Computed values

Calculations on cyclo-CCCHCH(O)CHCH_ads at the Ir(100) surface with r2SCAN+rVV10//rev-vdW-DF2 (remark: the same calculation in rev-vdW-DF2 missed its lab check) yield an E<sub>form</sub> (ref. H<sub>2</sub>O(g), CH<sub>4</sub>(g), H<sub>2</sub>(g)) of 6.53 eV.

With DD-PBE0 on HSE06 geometries, we obtain for the Sc-vacancy pair (Sc<sub>Al</sub>–v<sub>N</sub>) in AlN (charge -2, spin 1/2, about C1 symmetry, nucleus: Al with 4 N at 1.86 to 1.90 Å, 5.27 Å from the atom with the most spin) a ²⁷Al quadrupolar coupling constant of -2.76 MHz and a Voronoi atomic spin population ρ of 0.010 electrons.

With ωB97M-V//r2SCAN+rVV10, we obtain for the reaction AsH3(g) → AsH2* + H* (dissociative adsorption; AsH2 goes to the Ga atom and H to the As atom) at two bonded surface atoms (bare Ga and bare As) on clean GaAs(110), strained by +3.0% in its plane (1.44 nm² cell) (remark: r2SCAN+rVV10 missed its lab check on barriers) a barrier height referenced to the adsorbed state of 1.42 eV, a TS energy vs. separated reactants of 0.76 eV and an energy barrier of the reverse step of 1.58 eV.

Calculations on the As-Pt pair (As<sub>Si</sub>–Pt<sub>Si</sub>) in Si (most stable geometry for each charge state) with DD-r2SCAN yield a relaxation volume in charge state +1 with the Fermi level at the valence band maximum of 0.2 Å3, a relaxation volume ΔV<sub>rel</sub> of the +1 charge state, Fermi energy at the conduction band edge of -2.6 Å3, a linear strain dependence of the formation energy under in-plane biaxial tension on (001), defect charge +1, Fermi level pinned at the valence band edge of -1 meV/%, a dE_f/dε for uniaxial stress ∥ [110] (ε > 0 in tension, q = +1, E<sub>F</sub> = E<sub>VBM</sub>, min. over orientations) of -65 meV/% and a maximum strain derivative of the defect formation energy over orientations, uniaxial tension along [110], charge state +1, Fermi level at the VBM of 63 meV/%.

With HSE06, we obtain for near-interface V_Ge in a SiO<sub>2</sub>/Si<sub>0.75</sub>Ge<sub>0.25</sub>(001) stack (Si<sub>0.75</sub>Ge<sub>0.25</sub> strained to the Si lattice) (Si<sub>0.75</sub>Ge<sub>0.25</sub> side of interface 1, d = 2.1 Å, NN = 1 Ge + 3 Si) (remark: one site in one model; one charge is only metastable; the defect moves or rebonds away from this site; includes a wider rearrangement of the stack; its rebonding leaves an atom further out short of a bond; this method missed its lab check; includes rebonding) a vertical trap level above E<sub>V</sub> of Si<sub>0.75</sub>Ge<sub>0.25</sub>, charge state +1 → 0 of 0.27 eV, an energy gained by relaxing the defect in charge state 0 from the geometry of charge state +1 of 0.47 eV and a configuration coordinate displacement ΔQ for the +1/0 transition of 3.3 amu^½ Å.

With RPBE//r2SCAN+rVV10, we obtain for the etch step (*NH)(*O)Si(OH)2 + H2O(g) → (*NH)Si(OH)3 + *OH (H2O breaking the Si-O back bond; once the site has reacted with 1 H2O) on amorphous Si2N2O with 1.7 NH2, 3.4 OH and 3.4 NH per nm² (at the Si that starts bonded to O at 1.62, O at 1.63, O at 1.66 and N at 1.71 Å, whose 1.66 Å bond breaks, 1.18 nm² cell) (remark: not checked against measurements; its edge-sharing tetrahedra may be unusually reactive; one patch of a glass that a learned potential made; one site of one small amorphous model; the surface is metastable, as it has a lower form) a product energy relative to the separated reactants of 0.47 eV.

With rev-vdW-DF2 with HSE06 band edges, we obtain for a Pd-for-Al substitution (Pd<sub>Al</sub>) in AlSb (using elemental reference phases for the atomic chemical potentials) (remark: not checked against measurements) a defect formation energy at mid-gap of 1.41 eV and a favored charge state for the Fermi level at the gap center of -1 e.

With HSE06, we obtain for an O vacancy near the interface of nitrided SiO2 on 4H-SiC(11-20) (within a-SiO<sub>2</sub>, 0.6 Å beyond interface 1, first shell of 2 Si) (remark: one site in one model; this method missed its lab check) an A<sub>iso</sub>(29Si) of the atom with the highest spin population, q = -1 of -753.7 MHz.

With r2SCAN ΔSCF on r2SCAN+rVV10 geometries, we obtain for a C atom (bonded to H, C and Co, and to 3 Cu of the surface) of intact adsorbed dicobalt hexacarbonyl tert-butylacetylene on Cu(111) (clean surface) (θ = 0.67 nm⁻²) (remark: its lab check passed, but had no case like this; partly dissociated, with a bond stretched by over 18%) a C 1s binding energy (referenced to the Fermi level, calibrated to one measured line) of 283.34 eV.

With r2SCAN molecular dynamics, we obtain for a primary knock-on tellurium atom in Sb<sub>2</sub>Te<sub>3</sub> (tetradymite structure, 3-fold coordinated by Sb, 140-atom supercell at 0 K, r2SCAN+rVV10 lattice constants, recoil ~3° from [000-1] and 121° from a bond direction, impact parameter 2.2 Å with the Sb atom 4.8 Å ahead) a maximum excursion d<sub>max</sub> of the primary knock-on atom (PKA) following a recoil of 6.91 eV of 3.18 Å, a maximum excursion d<sub>max</sub> of the primary knock-on atom (PKA) following a recoil of 8.29 eV of 3.64 Å, a maximum excursion d<sub>max</sub> of the primary knock-on atom (PKA) following a recoil of 9.95 eV of 4.02 Å, a maximum excursion d<sub>max</sub> of the primary knock-on atom (PKA) following a recoil of 10.9 eV of 4.94 Å and a maximum excursion d<sub>max</sub> of the primary knock-on atom (PKA) following a recoil of 11.9 eV of 5.63 Å.

Calculations on the reaction Si-N + CH3OH → Si-OCH3 + H-N of one molecule with one Si-N bond in amorphous SiBCN network in which 8% of the atoms are hydrogen (simulation cell Si<sub>28</sub>B<sub>24</sub>N<sub>54</sub>C<sub>8</sub>H<sub>10</sub>) (one bond chosen as representative, 1.75 Å long, coordination 4 N at the attacked Si and 3 Si at the leaving N, angles to the bond at that N 99° and 125°) with r2SCAN+rVV10 (remark: the glass is a bond-switching model; this glass's gap and easiest reactions may be those of defects) yield a ΔE<sub>ZPE</sub> (free gas + empty glass → pre-reactive complex) of 0.04 eV.

With r2SCAN, we obtain for an O atom (neighbours Ga at 1.87 Å (which has 4 O), In at 2.07 Å (5 O), In at 2.24 Å (6 O); 1.81 Å from the defect) at an O vacancy (charge +2; the missing O was bonded to 2 In and 1 Ga; nearest metals Ga at 2.1 Å, In at 2.3 Å, In at 3.2 Å, In at 3.2 Å and Zn at 4.0 Å) in amorphous InGaZnO<sub>4</sub> with a low mass density of 4.75 g cm⁻³ (remark: such values missed their lab check; a learned potential made the glass; includes a lasting rearrangement of the glass) a ¹⁷O QCC (C_Q) of 6.03 MHz and an asymmetry η<sub>Q</sub> of the quadrupole coupling tensor of 0.35.

Calculations on wurtzite Zn0.67Mg0.33O with Zr on 4.17% of the cation sites and compensating vacancies on 4.17% of the cation sites (stress-free, one quasi-random Zn28Mg16Zr2O48 cell, uniform polarization reversal through the layered hexagonal structure) with PBEsol (remark: the same calculation in r2SCAN+rVV10 missed its lab check; real films switch at far lower fields) yield an intrinsic coercive field from the maximum slope of the switching path, forward of 6.1 MV/cm and an intrinsic coercive field from the maximum slope of the switching path, backward of 6.7 MV/cm.

With r2SCAN+rVV10, we obtain for the reaction O-WF5* + iPrOH → O-WF4(OiPr)* + HF (co-reactant's ligand exchange; following O-H* + WF6 → O-WF5* + HF; the grafted W is bonded to one O of the surface) on α-cristobalite SiO<sub>2</sub>(101) surface with 4.9 single silanol groups/nm² (simulation box cross-sectional area: 1.63 nm2) a highest occupied orbital energy E<sub>HOMO</sub> of the reacted slab (vacuum level at zero, any gaseous product desorbed) of -7.99 eV, an E<sub>LUMO</sub> of the reacted slab vs. vacuum (any gas-phase product removed) of -4.24 eV and a change in outward dipole moment per cell from the pre-reaction to the post-reaction surface (any gaseous product removed) of 0.38 e Å.

Calculations on perovskite-type GdScO<sub>3</sub> (coherent (110) layer, biaxial misfit strain u<sub>m</sub> = +2%, Pnma phase, pseudo-cubic axes ordered a ≤ b) with PBEsol on r2SCAN+rVV10 geometries (remark: this method missed its lab check) yield a high-frequency dielectric constant along a of 4.92, an ion-clamped dielectric constant along b of 4.92 and a cc component of the high-frequency dielectric tensor ε<sub>∞</sub> of 4.67.

Calculations on an extra He atom in amorphous Ta36Si14N50 (mean over cells, at the most stable site) with r2SCAN (remark: a most stable site has a host atom moved to another place, and a lower one may have been missed; a learned potential made the glass) yield a nearest-neighbour distance of He of 2.36 Å and a N<sub>c</sub> of He of 9.